{"formula": "perovskite LuGaO3", "sg": "Pnma", "case": "(112) surface plane", "xc": "DFT-r2SCAN", "ionization potential [eV]": 6.57}
{"formula": "Ho3Al4", "sg": "Immm", "xc": "DFT-r2SCAN", "remark": "4f moments left out; the magnetic order is undecided", "largest atomic moment [μB]": 0.17, "magnetisation [T]": 0.07, "size of the spin polarisation at Fermi level [%]": 23, "lead of parallel spins over the best other order [meV per magnetic atom]": 2}